With HISS, we obtain for a V_O+NH defect near the interface of monoclinic-phase HfO2(001) on amorphous SiO2 (at a depth of 0.2 Å in monoclinic HfO2 from interface 1) (remark: one site in one model; involves a charge at which the stack's own anions bond to each other; the same calculation in HSE06 missed its lab check) a trap level E_t(+2/0) above E_V of monoclinic HfO2 of 1.55 eV.